Calculations on La2RhNiB2N2 (P-4m2) with SevenNet-0 (machine-learned potential) yield a bulk modulus of 164 GPa. Calculations on tetragonal LiZn2ScSe4 (I-42m, no. 121) (under an applied pressure of 1.5 GPa) with PBEsol0 (remark: without LO-TO splitting) yield a top optical phonon of 388 cm-1. Calculations on tetragonal Fe3Pt2Pd (P4/mmm, no. 123) with PBEsol+SOC yield a net moment of 1.6 μB/atom. With PBEsol, we obtain for monoclinic Li2CdSiSe2STe (Cm, no. 8) (+0.8% (001) biaxial strain) a lowest optical phonon at the zone centre (negative if imaginary) of 50.03 cm⁻¹, a mean electronic relative permittivity of 6.229 and a long-wavelength refractive index (mean over directions) of 2.496. Calculations on tetragonal Cr2RuIr5 (I4/mmm, no. 139) with r²SCAN (remark: doubtful) yield an energy of formation of -0.2 eV/atom. With r2SCAN+SOC, we obtain for orthorhombic Ba2PtAu (Amm2, no. 38) a volume of 31 Å³/atom. Calculations on MgTiAu2Si2 (P-6m2) with r2SCAN+D3(BJ)-ATM yield a density of states within about 0.2 eV of the Fermi level of 0.289 states/eV per atom, a spin polarisation near the Fermi level of 38.40 % and a largest spin moment on one atom of 0.275 μB. Calculations on rhombohedral In4AlAs3Sb2 (R3m, no. 160) with r²SCAN yield a lattice constant a of 4.383 Å, a lattice constant c of 53.98 Å, a density of 5.294 g/cm³, a mean distance to the nearest neighbour of 2.655 Å, a shortest distance from As to its first shell of neighbours of 2.617 Å and a longest distance from As to its first shell of neighbours of 2.671 Å.